Calculated properties

According to PBEsol on rescaled r2SCAN geometries, a Cl interstitial defect (Cl_i) in trigonal Al3 Ni2 in P-3m1 (1 bar Cl2 atmosphere, in the absence of compound formation) (remark: not checked against measurements; the lowest interstitial has a host atom off its site, which may take a high barrier to reach; in the undisturbed crystal it would dissolve less, bind to vacancies much more strongly and perhaps move faster) has a log₁₀ solubility of Cl (Cl/host atomic ratio) at 100 °C of -26.9, a log₁₀ solubility of Cl (Cl/host atomic ratio) at 400 °C of -16.6 and a log₁₀ solubility of Cl (Cl/host atomic ratio) at 800 °C of -11.8.